First-principles data

## aqueous [Ge(C2H5NO2)(OH)(H2O)]⁺, trigonal pyramidal, singlet, ligand bound by 1 carboxyl O, protonated at amine N; ligand, in any protonation state: glycinate
ωB97M-V/SMD//B3LYP-D4 with no outer waters results
Ge–O(carboxy) WBI: 0.51
Ge-OH bond order (Wiberg): 0.81
Ge–O(H2O) WBI: 0.41